First-principles data

formula  symmetry  system  functional  remark  result
α-Ge  -  Sn at a substitutional site complexed with the F interstitial (Sn$_{Ge}$–F$_{i}$)  HSE06  shallow levels aren't counted  maximum stable defect charge q 1 e; most negative stable charge state -1 e
monoclinic HfO2  P21/c  Sn on Hf's site next to Y on Hf's site  HSE06  shallow levels aren't counted  maximum stable defect charge q 1 e; most negative stable charge state -3 e
2H-WSe2  P63/mmc  N on Se's site next to Ta on W's site  HSE06  shallow levels aren't counted  maximum stable defect charge q 0 e; most negative stable charge state -2 e
bixbyite In$_{2}$O$_{3}$  -  substitutional C on the O site complexed with substitutional Si on the In site (C$_{O}$–Si$_{In}$)  HSE06  the host may rearrange around C_O–Si_In(+7); C_O–Si_In(+7) may not be converged; shallow levels aren't counted  maximum stable defect charge q 7 e
4H-SiC  P63mc  C on Si's site next to interstitial O  HSE06  C_Si–O_i(+3) can rearrange into a lower defect; the host may rearrange around C_Si–O_i(+3); C_Si–O_i can rearrange into a lower defect; shallow levels aren't counted  maximum stable defect charge q 3 e
zincblende GaAs  F$\bar{4}$3m, cubic  substitutional Si on the As site complexed with an As vacancy defect (Si$_{As}$–Vac$_{As}$)  HSE06  shallow levels aren't counted  maximum stable defect charge q 2 e; most negative stable charge state -2 e
beta-Ga$_{2}$O$_{3}$  C2/m, monoclinic  substitutional C on the O site complexed with substitutional N on the O site (C$_{O}$–N$_{O}$)  HSE06  C_O–N_O(+4) may not be converged; the host may rearrange around C_O–N_O(+4); shallow levels aren't counted  maximum stable defect charge q 4 e
α-quartz GeO$_{2}$  -  substitutional F on the O site complexed with substitutional F on the O site (F$_{O}$–F$_{O}$)  HSE06  shallow levels aren't counted  maximum stable defect charge q 2 e; most negative stable charge state -2 e
periclase (MgO)  -  substitutional B on the Mg site complexed with substitutional Ti on the Mg site (B$_{Mg}$–Ti$_{Mg}$)  HSE06  B_Mg–Ti_Mg can rearrange into a lower defect; shallow levels aren't counted  maximum stable defect charge q 3 e
wurtzite AlN  P63mc  C on N's site next to Li on Al's site  HSE06  C_N–Li_Al(+5) can rearrange into a lower defect; C_N–Li_Al(+5) may not be converged; C_N–Li_Al can rearrange into a lower defect; shallow levels aren't counted  maximum stable defect charge q 5 e
zinc-blende AlAs  F-43m  Te on As's site next to Te on As's site  HSE06  shallow levels aren't counted  maximum stable defect charge q 2 e
BN  F-43m  Mg on B's site next to S on N's site  HSE06  shallow levels aren't counted  maximum stable defect charge q 1 e; most negative stable charge state 0 e
β-Si3N4  P63/m  Ge on Si's site next to Ti on Si's site  HSE06  shallow levels aren't counted  maximum stable defect charge q 0 e
cuprite (Cu$_{2}$O)  -  substitutional Cl on the O site complexed with a Cu vacancy defect (Cl$_{O}$–Vac$_{Cu}$)  HSE06  shallow levels aren't counted  maximum stable defect charge q 0 e; most negative stable charge state -1 e
hafnon (HfSiO$_{4}$)  -  hafnium–oxygen divacancy (Vac$_{Hf}$–Vac$_{O}$)  HSE06  the host may rearrange around v_Hf–v_O(+3); v_Hf–v_O(+3) may not be converged; shallow levels aren't counted  maximum stable defect charge q 3 e
2H-MoS$_{2}$  -  substitutional N on the S site complexed with substitutional W on the Mo site (N$_{S}$–W$_{Mo}$)  HSE06  shallow levels aren't counted  maximum stable defect charge q 0 e; most negative stable charge state -1 e
alpha-Al2O3  R-3c  Hf on Al's site next to Hf on Al's site  HSE06  shallow levels aren't counted  maximum stable defect charge q 2 e
monoclinic ZrHfO$_{4}$  Pc, monoclinic  substitutional Ga on the Hf site complexed with substitutional Y on the Zr site (Ga$_{Hf}$–Y$_{Zr}$), long-range-ordered alloy  HSE06  the host may rearrange around Ga_Hf–Y_Zr(+2); shallow levels aren't counted  maximum stable defect charge q 2 e
B4 ZnO  -  substitutional Ag on the Zn site complexed with substitutional Si on the Zn site (Ag$_{Zn}$–Si$_{Zn}$)  HSE06  shallow levels aren't counted  maximum stable defect charge q 2 e; most negative stable charge state 1 e
diamond cubic Si  -  Sn at a substitutional site complexed with the Cl interstitial (Sn$_{Si}$–Cl$_{i}$)  HSE06  Sn_Si–Cl_i(+1) is lower with its parts further apart; shallow levels aren't counted  maximum stable defect charge q 1 e
alpha-GaN  -  substitutional Be on the Ga site complexed with substitutional Be on the Ga site (Be$_{Ga}$–Be$_{Ga}$)  HSE06  the host may rearrange around Be_Ga–Be_Ga(+1); shallow levels aren't counted  maximum stable defect charge q 1 e
cubic Y$_{2}$O$_{3}$  -  O interstitial complexed with an O interstitial (O$_{i}$–O$_{i}$)  HSE06  shallow levels aren't counted  maximum stable defect charge q 2 e
wurtzite BeO  -  substitutional F on the O site complexed with a Be vacancy defect (F$_{O}$–Vac$_{Be}$)  HSE06  shallow levels aren't counted  maximum stable defect charge q 2 e; most negative stable charge state -3 e
monoclinic ZrO2  P21/c  C on O's site next to Sr on Zr's site  HSE06  C_O–Sr_Zr(+4) is lower with its parts further apart; the host may rearrange around C_O–Sr_Zr(+4); C_O–Sr_Zr(+4) may not be converged; shallow levels aren't counted  maximum stable defect charge q 4 e
anatase TiO$_{2}$  I4$_{1}$/amd, tetragonal  Ti vacancy defect (Vac$_{Ti}$)  HSE06  the host may rearrange around v_Ti(0); shallow levels aren't counted  maximum stable defect charge q 0 e
rutile SnO2  P42/mnm  In on Sn's site next to Sb on Sn's site  HSE06  shallow levels aren't counted  maximum stable defect charge q 1 e; most negative stable charge state 0 e